HISS gives V_Si with 3 H atoms added, near the interface of HfO$_{2}$ on Si(001) (3.1 Å inside the Si from interface 1, where its top (001) surface meets HfO$_{2}$) (remark: one site in one model; includes a wider rearrangement of the stack; the carrier is trapped on other atoms nearby; not checked against measurements) a binding energy of 3 H relative to free atoms (positive = bound), in charge state +1 before and after of 8.22 eV.
HSE predicts that a Ga vacancy with added 3 H near the interface of Al2O3 on As-terminated In0.5Ga0.5As(001) (5.4 Å into the In0.5Ga0.5As from interface 1, the upper As-terminated (001) face of In0.5Ga0.5As against Al2O3) (remark: one site in one model; the defect moves or rebonds away from this site; not checked against measurements) has a binding energy of 3 H relative to free atoms (positive = bound), in charge state +2 before and after of 7.37 eV, a binding energy of 3 H relative to free atoms (positive = bound), in charge state +1 before and after of 6.95 eV, a binding energy of 3 H relative to free atoms (positive = bound), in charge state 0 before and after of 8.37 eV, an energy released on binding 3 free H atoms, E$_{F}$ = E$_{VBM}$ of In$_{0.5}$Ga$_{0.5}$As of 7.53 eV, a dissociation energy into 3 free H atoms, Fermi level at midgap of In$_{0.5}$Ga$_{0.5}$As of 7.79 eV and an energy gained on binding 3 isolated hydrogen atoms, Fermi level at the CBM of In$_{0.5}$Ga$_{0.5}$As of 8.05 eV.